Compound  Space group  Method  Result
In7NAs6  R3m  PET-OMat-S (machine-learned potential)  polycrystalline shear modulus in the Voigt-Reuss-Hill approximation 24.11 GPa; Hill-averaged Young's modulus 62.63 GPa; second-order elastic constant C11 84.35 GPa; second-order elastic constant C12 37.59 GPa; second-order elastic constant C13 29.78 GPa; second-order elastic constant C33 105.0 GPa
Co3 Pt2  #166  MACE-MPA-0 (machine-learned potential)  polycrystalline shear modulus in the Voigt-Reuss-Hill approximation 106.6 GPa; Hill-averaged Young's modulus 276.4 GPa; second-order elastic constant C11 412.6 GPa; second-order elastic constant C12 169.8 GPa; second-order elastic constant C13 127.8 GPa; second-order elastic constant C33 369.4 GPa
InGa3AlP5  R3m  PET-OMAD-S (machine-learned potential)  polycrystalline shear modulus in the Voigt-Reuss-Hill approximation 39.82 GPa; Hill-averaged Young's modulus 101.6 GPa; second-order elastic constant C11 135.3 GPa; second-order elastic constant C12 47.97 GPa; second-order elastic constant C13 40.31 GPa; second-order elastic constant C33 151.1 GPa
Ag2 Br4 Cl2 Hf1  #12  PET-OMAD-S+D3(BJ) (machine-learned potential)  polycrystalline shear modulus in the Voigt-Reuss-Hill approximation 6.79 GPa; Hill-averaged Young's modulus 18.59 GPa; max. Γ phonon freq. (computed cell) 287.7 cm-1; alloy formation enthalpy from the P-31m parent compounds Ag2HfCl6 and Ag2HfBr6 -3.041 meV/atom; polycrystalline Poisson's ratio ν (Hill average) 0.368
Cd1 Sb1 Se3  #148  MACE-MPA-0+D3(BJ) (machine-learned potential)  polycrystalline shear modulus in the Voigt-Reuss-Hill approximation 11.21 GPa; Hill-averaged Young's modulus 29.81 GPa; second-order elastic constant C11 70.16 GPa; second-order elastic constant C12 30.87 GPa; second-order elastic constant C13 12.92 GPa; second-order elastic constant C33 33.73 GPa
Ta4As5P3  P1  r²SCAN  polycrystalline shear modulus in the Voigt-Reuss-Hill approximation 111.5 GPa; Hill-averaged Young's modulus 269.5 GPa; max. Γ phonon freq. (computed cell) 372.9 cm-1; alloy formation enthalpy from the C2/m parent compounds TaAs2 and TaP2 14.61 meV/atom; polycrystalline Poisson's ratio ν (Hill average) 0.209; longitudinal acoustic velocity (polycrystalline average) 5.630 km s⁻¹
AgCuCdSnSe2S2  P1  PBEsol  polycrystalline shear modulus in the Voigt-Reuss-Hill approximation 18.70 GPa; Hill-averaged Young's modulus 50.98 GPa; max. Γ phonon freq. (computed cell) 304.9 cm-1; alloy formation enthalpy from the I-4 parent compounds AgCuCdSnSe4 and AgCuCdSnS4 1.210 meV/atom; polycrystalline Poisson's ratio ν (Hill average) 0.363; longitudinal acoustic velocity (polycrystalline average) 3.992 km s⁻¹
Ag3 Cd1 In4 Sr4  #6  SevenNet-0 (machine-learned potential)  polycrystalline shear modulus in the Voigt-Reuss-Hill approximation 12.33 GPa; Hill-averaged Young's modulus 33.05 GPa; max. Γ phonon freq. (computed cell) 111.9 cm-1; alloy formation enthalpy from the Imm2 parent compounds SrAgIn and SrCdIn -3.866 meV/atom; polycrystalline Poisson's ratio ν (Hill average) 0.340; longitudinal acoustic velocity (polycrystalline average) 2.910 km s⁻¹
Ir2 V1 Zn1  #123  MACE-MPA-0 (machine-learned potential)  polycrystalline shear modulus in the Voigt-Reuss-Hill approximation 91.85 GPa; Hill-averaged Young's modulus 242.4 GPa; second-order elastic constant C11 401.5 GPa; second-order elastic constant C12 116.8 GPa; second-order elastic constant C13 192.8 GPa; second-order elastic constant C33 239.4 GPa
Au4Cu  I4/mmm  PET-OMat-S (machine-learned potential)  polycrystalline shear modulus in the Voigt-Reuss-Hill approximation 14.03 GPa; Hill-averaged Young's modulus 40.66 GPa; second-order elastic constant C11 144.5 GPa; second-order elastic constant C12 123.5 GPa; second-order elastic constant C13 130.8 GPa; second-order elastic constant C33 141.7 GPa
La1 Rb1 Se2  #166  PET-OMAD-S (machine-learned potential)  polycrystalline shear modulus in the Voigt-Reuss-Hill approximation 17.21 GPa; Hill-averaged Young's modulus 44.17 GPa; second-order elastic constant C11 57.71 GPa; second-order elastic constant C12 23.17 GPa; second-order elastic constant C13 20.95 GPa; second-order elastic constant C33 60.31 GPa
Ge1 In2 O6 Zn1  #164  rVV10  polycrystalline shear modulus in the Voigt-Reuss-Hill approximation 12.32 GPa; Hill-averaged Young's modulus 35.26 GPa; second-order elastic constant C11 148.0 GPa; second-order elastic constant C12 105.5 GPa; second-order elastic constant C13 59.92 GPa; second-order elastic constant C33 82.77 GPa